Calculated properties

Task: estimate the HSE06 result for ordered W₀.₂₅Mo₀.₇₅S₀.₂₅Te₁.₇₅ in P1, #1.
Answer: calculated largest spacing between adjacent energy levels near the Fermi level 1.080 eV and calculated energy separation between the highest filled and lowest empty states 1.080 eV

Task: estimate the B1WC result for P replacing As in IrAs₃ in Im-3, #204 (1 in 24).
Answer: calculated largest spacing between adjacent energy levels near the Fermi level 0.931 eV and calculated energy separation between the highest filled and lowest empty states 0.931 eV